Simulation summary

Mg2Pd5Ag in I4/mmm was studied in r²SCAN, where its bulk modulus B equals 134 GPa. Within r²SCAN, Sr2PdAl2 in C2/c is found to have a bulk modulus B of 42 GPa. scandium oxysulfide in P-3m1, #164 was studied in r²SCAN, where its bulk modulus B equals 149 GPa. Tb3NS3 in Pnma, #62 was studied in r²SCAN, where its bulk modulus B equals 73 GPa. Ca2Mn2C3 in C2/m, #12 was studied in r²SCAN, where its bulk modulus B equals 101 GPa. Within r²SCAN, Sr3Ni4As4 in Immm, #71 is found to have a bulk modulus B of 80 GPa. EuBN2 in R-3c, #167 was studied in r²SCAN, where its bulk modulus B equals 133 GPa. Sm3CuGeS7 in P6_3, #173 was studied in r²SCAN, where its bulk modulus B equals 71 GPa. Y4CoCu3 in Pmm2 was studied in r²SCAN, where its bulk modulus B equals 69 GPa. Within r²SCAN, Ni21In2P6 in Fm-3m, #225 is found to have a bulk modulus B of 203 GPa. C8H12Cu2O8P2 in P2_1/c, #14 was studied in r2SCAN+rVV10, where its bulk modulus B equals 32 GPa. Bi2GeS4 in Pnma, #62 was studied in r2SCAN+rVV10, where its bulk modulus B equals 26 GPa. Within r²SCAN, HfGa2Al in P4/mmm, #123 is found to have a bulk modulus B of 108 GPa. La3ZnGa2 in P-3m1 was studied in r²SCAN, where its bulk modulus B equals 53 GPa. Within r2SCAN+rVV10, CuAu2InO6 in C2/c, #15 is found to have a bulk modulus B of 88 GPa. Within r2SCAN+rVV10, Ca4BiNTe in Cmcm is found to have a bulk modulus B of 50 GPa. HfV2Mn3 in P4/mmm, #123 was studied in r²SCAN, where its bulk modulus B equals 87 GPa. UPt2Si2 in P4/nmm, #129 was studied in r²SCAN, where its bulk modulus B equals 168 GPa. MgZr2Mn in P4/mmm, #123 was studied in r²SCAN, where its bulk modulus B equals 70 GPa. barium hexatitanate in P-1, #2 was studied in r²SCAN, where its bulk modulus B equals 137 GPa. Within r²SCAN, Ti2Co2Ir2ZnGa in P-4m2, #115 is found to have a bulk modulus B of 204 GPa. Experiment gives NbSe2 (P63/mmc) a bulk modulus of 41 GPa. Within r2SCAN+rVV10, 4H-niobium diselenide is found to have a bulk modulus B of 45 GPa. Within r²SCAN, Na2HTeSO5F3 in P2_1/c, #14 is found to have a bulk modulus B of 34 GPa. Sn(NH3)2F4 in P2_1/c, #14 was studied in r2SCAN+rVV10, where its bulk modulus B equals 27 GPa.